1. La5O9Y in P3m1, (11-20) biaxial strain, ε = -1.5%: DFT-PBE computed direct gap Eg,dir 3.899 eV
2. CaF9K3Ni2 in P4/mmm: PBE+U maximum atom-resolved spin moment 1.850 Bohr magnetons
3. ZrTaTi2Si4 in Pmmm, -3.6% biaxial strain in the (100) plane: DFT-PBEsol volume 14.8 Å^3/atom
4. BiCa4NbS8 in C2/m: DFT-PBE (remark: without LO-TO splitting) highest Γ-point phonon frequency 360 cm⁻¹
5. LaO12Sb5 in R-3m, (0001) biaxial strain, ε = +0.5%: DFT-PBEsol strain energy per atom 0.422 meV/atom, mean in-plane stress σ∥ (positive = tensile) 1.206 GPa
6. MgSSeZn in P3m1, (0001) biaxial strain, ε = +2.4%: HSE06@PBE computed direct gap Eg,dir 2.936 eV
7. S4SbV in P3m1, (0001) biaxial strain, ε = -3%: PBE+D3(BJ) computed bandgap energy 0.00 eV
8. ordered GaSe0.5S0.5, nanosheet: RPBE (remark: doubtful) EA 4.01 eV
9. ordered Ta0.5Nb0.5P in Pc: PET-OMAD-S (machine-learned potential) enthalpy of formation -1.07 eV/atom
10. CoPt2NiSi4 in Pm, -2% uniaxial strain along [001]: DFT-PBEsol lattice parameter along the a axis 5.332 Å, unit-cell parameter b 3.433 Å, unit-cell edge length c 5.722 Å, volumetric mass density 9.831 g/cm³, mean nearest-neighbour (NN) spacing 2.298 Å, minimum first-shell coordination distance d_min of Co 2.254 Å
11. BaCaMn2O6 in P4/mmm: CHGNet 0.3.0 (machine-learned potential) (remark: not the ground state) volume 12.0 Å^3/atom
12. CN2NbZr2 in Pm: DFT-r2SCAN density of states N(E) averaged over approximately EF ± 0.4 eV 0.480 states/eV per atom